Computed values

Within PBE0-D3(BJ), gaseous CH3Br is found to have a C-H distance (centre to ligand) of 1.085 Å, a C-Br distance (centre to ligand) of 1.932 Å, an intrinsic atomic orbital charge on the central C of -0.57 e and a Bader charge on the central C of 0.00 e. Within scalar-relativistic ωB97M-V, an isolated neutral Co–In atom pair (lowest state found, head-on (180° c.m. scattering), c.m. energies) (remark: not checked against measurements) is found to have a distance of closest approach (at 1000 eV) of 0.613 Å and a distance of closest approach (at 3000 eV) of 0.4408 Å. rhombohedral (R3m) InGaZnO4 in which 6.25% of the In is replaced by W ([W] = 7.7×10²⁰ cm⁻³) (crystal with Ga and Zn in separate layers, periodic array of neutral dopants, at the undoped r2SCAN lattice, site symmetry 3m, no spin-orbit coupling) was studied in DFT-r2SCAN (remark: the same calculation in HSE06 missed its lab check; dopant states pin the Fermi level, so the carrier count is an estimate), where its rise of the absorption edge (undoped host with as many electrons in rigid bands) equals 0.727 eV, its optical effective mass (undoped host with as many electrons in rigid bands) equals 0.342 m_e and its unscreened plasma energy (undoped host with as many electrons in rigid bands) equals 1.29 eV. The reaction H* + H* → H2(g) (recombinative desorption) with one atom from each of two neighbouring top atoms that aren't dimerised (SiH-H and SiH-H) on Si(001)-(2×1)-H surface with the in-plane lattice strained +1.5% from its unstrained value (2.44 nm² slab cell) was studied in rev-vdW-DF2//r²SCAN+rVV10 (remark: r2SCAN+rVV10 missed its lab check on barriers; a lower path may exist), where its activation barrier equals 2.64 eV and its reverse barrier (from the adsorbed products) equals 2.47 eV. Within DFT-PBEsol, polar o-phase (Pca21) Hf0.5Zr0.5O2 containing uncompensated O vacancies at a site concentration of 1.56% (unstressed, one Hf16Zr16O63 special quasi-random structure, single-domain, long axis labelled 1, positive 3 along the polarization relative to the fluorite parent phase) (remark: not checked against measurements) is found to have a piezoelectric constant e33 of -1.61 C/m², a piezoelectric constant e31 of -1.44 C/m², a piezoelectric constant e32 of -1.56 C/m², a piezoelectric constant e15 of -0.22 C/m² and a piezoelectric constant e24 of 0.72 C/m². Within optB88-vdW//r²SCAN+rVV10, the reaction MoO2Cl2 → MoO2Cl* + Cl* at a full inhibitor layer of trimethoxy(propyl)silane (bound by Si(nPr)(OMe)3 + H* → SiC5H13O2* + CH4O; 2.5 per nm²), less one molecule per cell, on amorphous HfO2 surface bearing 6.7 OH groups per nm² (lateral cell area: 1.19 nm²) (remark: not checked against measurements; from a constrained structure, not a true saddle; one patch of a glass that a learned potential made) is found to have a transition-state energy (relative to the separated reactants) of -1.12 eV, an activation barrier (from the adsorbed state) of 0.44 eV and a shift of the transition-state energy by the inhibitor (inhibited less uninhibited surface, each at its best site) of 0.39 eV. Ta on Ga's site in wurtzite GaN (P63mc) (charge +2, atom: Ga with 4 N at 1.92 to 2.03 Å, 3.3 Å from the defect) was studied in r²SCAN ΔSCF (remark: such values missed their lab check, which had only other elements), where its core-level Ga 2p binding-energy shift (relative to the perfect crystal) equals 0.94 eV, its initial-state part of the Ga 2p shift (relative to the perfect crystal) equals 0.97 eV and its final-state (screening) part of the Ga 2p shift (relative to the perfect crystal) equals -0.03 eV. Within r²SCAN+rVV10, ZrO2 (polar orthorhombic, No. 29) doped with Y and Ta on 6.25% and 6.25% of the cation sites respectively (epitaxially strained to the (001) plane of the polar phase at 0% biaxial strain, in its own lowest-energy orientation, single Zr28Y2Ta2O64 SQS) (remark: not checked against measurements) is found to have a shortest edge of the pseudocubic cell of 5.069 Å, a middle edge of the pseudocubic cell of 5.091 Å and a longest edge of the pseudocubic cell of 5.274 Å. An O atom (bonded to 3 Si at 1.76 to 1.81 Å; 4.7 Å from the defect's centre; 5.7 Å into the amorphous SiO2 from the interface) at an O vacancy (charge +2; 3.0 Å into the amorphous SiO2 from the interface) in a stack of SiO2 on InGaZnO4 (both amorphous) was studied in HSE06 ΔSCF (remark: atoms' shifts narrowly missed their lab check; one small model of the interface; includes a wider rearrangement of the stack; atoms move off their sites; includes this model's interface dipole; not converged with the cell's size), where its core-level O 1s binding-energy shift (relative to the mean line inside the amorphous InGaZnO4 without the defect) equals 4.61 eV. Substitutional manganese in fcc gold was studied in RPBE, where its local moment on the solute equals 4.2 μB and its change in the total moment from the defect equals 4.4 μB. the aqueous cleavage of the Si-N bond of Si(NH2)2(OH)-NHSiH3 (a cluster model of silicon nitride) by OH⁻ with N(CH3)4⁺ (3 further explicit waters, etchant at 1 mol/L, its parts already together, associative path) was studied in ωB97M-V/SMD//B3LYP-D4 (remark: this method missed its lab check; the change with temperature is unreliable; ωB97M-V's Si-N barriers are far below those from measured etch rates), where its Gibbs energy barrier at 80 °C (largest rise from the reactants or any minimum reached first) equals 66.8 kJ/mol and its log10 of the Eyring rate per bond in s⁻¹ (80 °C, 1 mol/L of preassociated etchant) equals 3.0. The surface step with line direction [010] on the (100) plane of Al (aluminium) (Fm-3m, No. 225) (not reconstructed, height of one monolayer) was studied in DFT-PBEsol (remark: the same calculation in r2SCAN+rVV10 missed its lab check; not converged with the slab's thickness or the k-mesh), where its ratio of step energies (this one's per length to that of the step along [011]) equals 1.37 and its step formation energy per length (extrapolated to an isolated step from terraces 6.0 to 14.1 Å wide) equals 62.0 meV/Å. Within DFT-r2SCAN, one additional Cu atom in normal-density a-SiO2 (bond-switching model) (q = +1, average of the lowest-energy sites of the cells) (remark: this method missed its lab check; the glass is a bond-switching model) is found to have a distance from Cu to its nearest atom of 1.92 Å. Within HSE06-D3(BJ)//r²SCAN+rVV10, the reaction HfCl3* + F* + SiCl4(g) → HfCl4* + SiFCl3(g) at a top Hf atom (originally bonded to 6 F) on amorphous HfOF2 (lateral cell area of 1.39 nm²) (remark: not checked against measurements; a state may be metastable; one site of one small amorphous model) is found to have a reaction energy of the ligand's uptake of 0.02 eV. the gas-phase reaction Al(CH3CH(CH3)O)I2 → Al(CH3)I2 + CH3CHO was studied in transition-state theory on PBE0-D3(BJ) with Lindemann falloff (remark: the same calculation in ωB97M-V missed its lab check on main-group rates; the saddle lies below the separated products), where its log10 of the rate constant in s⁻¹ (300 °C, in 100 Pa of N2) equals 0.3. the gas-phase reaction W(OtBu)5 → W(OtBu)4 + OtBu was studied in ωB97M-V//PBE0-D3(BJ) (remark: not checked against measurements), where its bond dissociation enthalpy at 298 K equals 288.9 kJ/mol, its Gibbs energy of reaction at 298 K and 1 bar equals 221 kJ/mol, its Gibbs energy of reaction at 500 K and 1 bar equals 174 kJ/mol and its Gibbs energy of reaction at 700 K and 1 bar equals 129 kJ/mol. Within HSE06+rVV10 on r²SCAN+rVV10 geometries, K single atom on a free-standing 1H-WS2 monolayer with a single O-for-S substitution in the top S layer (remark: the same calculation in r2SCAN+rVV10 missed its lab check) is found to have a binding energy (at its deepest site, against the free atom, positive if bound) of 1.83 eV, an energy relative to the free atom (at the transition state for passing through) of 8.97 eV, an energy relative to an adatom on the pristine sheet (at its deepest site) of -0.43 eV and an energy relative to an adatom on the pristine sheet (at the transition state for passing through) of 10.38 eV. the gas-phase ion-pair formation e⁻ + HfCp(OMe)2 → Hf(OMe)2⁺ + Cp⁻ + e⁻ was studied in r²SCAN-D4//ωB97X-D3(BJ) (remark: not checked against measurements), where its thermochemical threshold energy at 0 K equals 8.56 eV. Within transition-state theory on optB88-vdW//r²SCAN+rVV10, the reaction [CH3O]* + Hf(NMe2)4 → NMe2* + [CH3O]Hf(NMe2)3 (Hf(NMe2)4 = tetrakis(dimethylamido)hafnium) at a full inhibitor layer of trimethoxy(propyl)silane (bound by Si(nPr)(OMe)3 → SiC5H13O2* + CH3O*; 1.7 per nm²), less one molecule per cell, on clean TiN(100) (supercell area 1.78 nm², p_gas = 10 Pa) (remark: not checked against measurements; in the adsorbed product the ligand only bridges to the surface; with estimated vibrations) is found to have a Arrhenius activation energy of desorption of the gaseous product (250 °C) of 1.24 eV and a log10 of the rate constant of desorption of the gaseous product in s⁻¹ (250 °C) of 10.7. A Zn atom (bonded to 4 O; 3.30 Å from the defect) at interstitial H (charge -1; as H on metal; nearest metals In at 1.9 Å, In at 1.9 Å, Ga at 3.2 Å, Ga at 3.2 Å and Zn at 3.3 Å) in amorphous InGaZnO4 of low density (4.75 g/cm³) was studied in DFT-r2SCAN (remark: such values missed their lab check; a learned potential made the glass; usually not the lowest form at this charge; includes a lasting rearrangement of the glass), where its quadrupole coupling C_Q of ⁶⁷Zn equals 19.2 MHz and its field-gradient asymmetry η equals 0.69. Within r²SCAN+rVV10, the reaction Ru(EtCp)2 → C14H17Ru* + H* (by C-H scission; Ru(EtCp)2 = bis(ethylcyclopentadienyl)ruthenium) at a full inhibitor layer of hexamethyldisilazane (bound by SiMe3(NHSiMe3) → Si2C6H18N* + ½ H2; 1.9 per nm²) on bare Ru(0001) surface (lateral cell area: 1.57 nm²) (remark: not checked against measurements) is found to have a transition-state energy (relative to the separated reactants) of 0.22 eV, an activation barrier (from the adsorbed state) of 0.93 eV, a shift of the transition-state energy by the inhibitor (inhibited less uninhibited surface, each at its best site) of 2.51 eV and a reaction energy (from the separated reactants to the adsorbed products) of -0.21 eV. Within PBE0-D3(BJ)//ωB97X-D3(BJ), the gas-phase dissociative electron attachment e⁻ + CoCl2(py) → CoCl(py)⁻ + Cl (py: pyridine) (remark: not checked against measurements; a ground state's spin is unsure) is found to have a thermochemical threshold energy at 0 K of 2.78 eV. N on O's site in amorphous In-Ga oxide (In:Ga = 1:2) (at an O site originally bonded to Ga at 1.84 Å, Ga at 1.88 Å, In at 2.17 Å, Fermi level at the conduction band minimum, against ½N2 and ½O2) was studied in DFT-r2SCAN (remark: a learned potential made the glass; not checked against measurements, and a related check on crystals missed; a single hole may be bound too weakly; one site in one model), where its formation energy (charge 0) equals 4.67 eV. N2/Ir(211) was studied in optB88-vdW//rev-vdW-DF2 (remark: the same calculation in rev-vdW-DF2 missed its lab check), where its adsorption energy (negative if bound) equals -0.95 eV and its formation energy (against NH3(g) and H2(g)) equals 0.59 eV.